DFT results

PBEsol gives a P atom occupying an O lattice site (PO) (next to 2 Ca and 2 Sn) in perovskite calcium metastannate (1 in 24) a net spin moment of the cell of 1 μB and a largest spin moment on one atom of 0.456 μB.
LDA gives a Se atom occupying an I lattice site (SeI) in ICl (iodine(I) chloride) (Cmcm) (1 in 16) a net spin moment of the cell of 0.999 μB and a largest spin moment on one atom of 0.436 μB.
optPBE-vdW predicts that neutral Zr on the Ba site (ZrBa) (14-fold site) in Ba$_{2}$ZrTiN$_{4}$ (P4mm) (32-atom cell) (remark: doubtful: the moment doesn't fit the electron count, so bands are partly filled on this k-mesh) has a net spin moment of the cell of 0.530 μB and a largest spin moment on one atom of 0.066 μB.
optPBE-vdW gives a Li atom occupying a Ni lattice site (LiNi) in wolframite-type nickel tungsten oxide (1 in 4) (remark: not the ground state) a net spin moment of the cell of 5 μB and a largest spin moment on one atom of 1.336 μB.